Calculated properties

| crystal | space group | case | theory | remark | result |
|---|---|---|---|---|---|
| amorphous Ga-Zn mixed oxide with a molar Ga-to-Zn ratio of 2:1 | - | O atom (bonded to 2 Ga and 1 Zn; to 3 Ga and 1 Zn without the defect; 2.04 Å from the defect) at an O vacancy (charge +2; the missing O was bonded to 2 Ga and 1 Zn; nearest metals Zn at 1.7 Å, Ga at 2.2 Å, Ga at 2.6 Å, Ga at 3.1 Å and Zn at 3.1 Å) | LAK on r2SCAN geometries | such values missed their lab check; a learned potential made the glass; includes a lasting rearrangement of the glass; the sign means little, as η is near 1 | electric quadrupole coupling constant C_Q of the O-17 nucleus 3.55 MHz |
| Pd/H/Si(100)-(2×1) (single Pd adatom, one H per dimer atom) | - | - | transition-state theory on HSE06//r2SCAN+rVV10 with r2SCAN+rVV10's prefactor | the same calculation in r2SCAN+rVV10 missed its lab check on barriers; the adatom is metastable, as it's lower once it enters or rearranges the surface | hopping rate per path in the second easiest direction at 25 °C 3900 s⁻¹; hopping rate per path in the second easiest direction at 100 °C 230000 s⁻¹; hopping rate per path in the second easiest direction at 250 °C 2.5e+07 s⁻¹; hopping rate per path in the second easiest direction at 400 °C 3.3e+08 s⁻¹ |
| low-density non-crystalline InGaZnO4 (mass density 5.24 g/cm³) | - | Ga atom (bonded to 4 O; to 5 O without the defect; 2.27 Å from the defect) at an O vacancy with one H 3.1 Å away (charge -1; as H on metal; the missing O was bonded to 1 In, 2 Ga and 1 Zn; the metals nearest to the vacant site are Zn at 1.6 Å, In at 2.0 Å, Ga at 2.3 Å, In at 3.2 Å and Ga at 3.4 Å) | r²SCAN | not checked against measurements; a learned potential made the glass; it may ionize in a larger cell; metals trap two of the electrons, and in HSE06 such forms are almost never as stable as charge +1; without the cell's charged background, about 0.2 eV higher per unit of positive charge; with the core hole its sign may differ | Ga 1s binding energy shift in the initial-state approximation, relative to the Ga mean in the pristine film -0.10 eV; initial-state contribution to the Ga 1s binding energy shift, referenced to the same atom with no defect present 0.47 eV |
| vitreous Hf2Si2O5N2 | - | reaction Si-O + NH3 → Si-NH2 + H-O of one molecule with one Si-O bond, at one 1.61 Å bond picked for a low product, with the attacked Si bonded to 3 O and 1 N, and the leaving O to 1 Si and 1 Hf at an angle of 97° to the bond | r2SCAN on r2SCAN+rVV10 geometries | the same calculation in r2SCAN+rVV10 missed its lab check on reaction energies; a learned potential made the glass; other bonds change too; the search is unsure in glasses with a metal | energy of reaction from the separated gas molecule and glass, negative when energetically favored 0.10 eV |
| monoclinic ZrO2 | No. 14 | migration of the vanadium interstitial, path: the lowest for long-range travel along one line, charge +2 | DD-r2SCAN | a rival form or path lies close; not checked against measurements | migration volume ΔV_m = ∂E_m/∂P 10.7 Å^3 |
| Si0.5Ge0.5(100)-(2×1):Cl surface with one Cl bonded to each dimer atom | - | one impact of a neutral 25 eV Kr atom, incident along the normal, aimed at a point 0.1 Å from the highest Si atom, on a line that passes 0.64 Å from Cl 1.9 Å above the top and 0.10 Å from Si at the top, slab at 0 K | r2SCAN+rVV10 on r2SCAN geometries | not checked against measurements; one trajectory, not a mean | E_final − E_initial (relaxed slab + outgoing species at rest vs. untouched slab + free projectile) 5.18 eV |
| HfO2/SiO2 dielectric stack on the (001) surface of Si0.75Ge0.25 constrained in plane to the Si lattice constant | - | Si atom (bonded to 1 H at 1.50 Å, 2 Si at 2.34 to 2.35 Å and 1 Ge at 2.40 Å; bonded to the added H; 1.5 Å into the Si0.75Ge0.25 from the Si0.75Ge0.25/SiO2 interface at the channel's upper face) at a Si vacancy with added 3 H (charge -1; 3.2 Å into the Si0.75Ge0.25 from the Si0.75Ge0.25/SiO2 interface at the channel's upper face) in a stack | r2SCAN ΔSCF on HSE06 geometries | atoms' shifts narrowly missed their lab check; one small model of the interface; the alloy is an ordered stand-in; the frozen core made Si's shifts 12% too large in test molecules | Si 2p XPS chemical shift relative to the average binding energy inside defect-free Si0.75Ge0.25 -0.56 eV |
| initially bare monoclinic HfO2(-111), after replacing 6.9 O per nm² by 2 Br each | - | 1.31 nm² cell | HSE06//r2SCAN+rVV10 | a rebuilt layer, which a real surface needn't reach | surface-modification-induced change in vacuum level relative to the electrostatic potential at the slab center 2.15 eV |
| gas-phase adduct of RhCl2F with HF preceding protonolysis to RhClF2 and HCl | - | triplet | ωB97M-V//ωB97X-D3(BJ) | not checked against measurements | enthalpy relative to the separated reactants at 298 K -47.5 kJ mol⁻¹ |
| SiO2(101) (α-cristobalite, 4.9 single silanols/nm²) | - | band of the symmetric Si-C stretch of CH3 bonded to Si (mixed with the symmetric Si-O stretch of O bonded to two Si; one mode per cell) at the reacting site before the step O-SiMe3* + AlMe3 → O-AlMe2* + SiMe4 (earlier: SiMe3(NMe2) binds at O-H and loses NMe2 as HNMe2), 1.6 nm² cell | GGA-PBEsol | not checked against measurements; less sure, as it couples to atoms that were held | infrared intensity per cell for polarization perpendicular to the surface 5.0 km/mol |
| beta-Si3N4 | P63/m | Hf on Si's site next to Si on N's site, charge 0, spin 1/2, on the N site with 3 Si at a mean 1.74 Å, about C1 symmetry, nucleus: Si with 4 N at 1.71 to 1.76 Å, 3.49 Å from the atom with the most spin | r2SCAN on HSE06 geometries | - | atomic spin population (Voronoi partitioning) 0.003 electrons |
| layered hexagonal Al0.75Sc0.25N alloyed with Mg and Hf (8.33% and 8.33% of the cation sublattice, respectively), flat layers imposed | - | stress-free, one quasi-random Al28Sc12Hf4Mg4N48 cell | HSE06 on r2SCAN+rVV10 geometries | this method missed its lab check | calculated band gap (counting any defect levels) 2.62 eV |
| hydrogen-passivated Ge(100)-2×1 surface with one hydrogen atom on each dimer atom | - | etch step (*Ge)GeH3 + *Ge-H → *Ge + *Ge + GeH4(g) (GeH4 leaving, with a neighbour's H; once the site has reacted with 2 H2), 1.28 nm² cell | HSE06-D3(BJ)//r2SCAN+rVV10 | its k-points omit Γ, so the gap may be too wide | calculated E_g of the thin slab before reaction, surface states included 1.86 eV; highest occupied level of the slab relative to the vacuum level before reaction -5.14 eV; vacuum-referenced lowest unoccupied eigenvalue of the slab prior to the step -3.28 eV; calculated gap between the highest occupied and lowest unoccupied levels of the thin slab at the TS, including surface states 0.97 eV |
| 2H-MoTe2 (P63/mmc) with Ta on 4.17% of the Mo sites (5.4×10²⁰ cm⁻³) | - | bulk layered crystal, periodic array of neutral dopants, at the undoped r2SCAN+rVV10 lattice, no spin-orbit coupling | r2SCAN on r2SCAN+rVV10 geometries | not checked against measurements | Fermi level position below the VBM in a rigid-band model of the undoped host with the same number of holes 0.139 eV; rigid-band density of states at the Fermi level of the undoped host at the same hole concentration 8.1e+21 per eV per cm³ |
| clean anatase TiO2(101) surface | - | ordered monolayer of the carboxylic acid C8H8O2 (R-COOH → RCOO* + H*, R = benzyl, H* on a surface anion), 3.45 molecules per nm², 2 per cell | rev-vdW-DF2 | this kind of calculation missed its lab check; such tilts were far too large | average tail tilt angle from the surface normal 69 degrees |
| gallium and phosphorus co-doped tetragonal-phase Hf0.5Zr0.5O2 (P42/nmc), at 3.12% and 3.12% of cation sites, respectively | - | stress-free, one quasi-random Hf15Zr15GaPO64 cell | HSE06 on r2SCAN+rVV10 geometries | not checked against measurements | calculated band gap (counting any defect levels) 5.91 eV |